1. F/Cu(111) at a coverage of 4.6 atoms/nm², recoil ejection of Cu from the surface, θ = 0° kick along the outward normal to Cu, 5.57 eV, anchored by 9 Cu-Cu and 1 Cu-F bonds, 1.45 Å below the highest atom, 0.66 nm² cell, 0 K, single trajectory: r²SCAN molecular dynamics (remark: may be off, as the trajectory didn't conserve energy well) magnetisation integrated within the Cu's atomic spheres at t = 126.94 fs 0.23 μ_B, magnetisation integrated within the Cu's atomic spheres at t = 162.9 fs 0.29 μ_B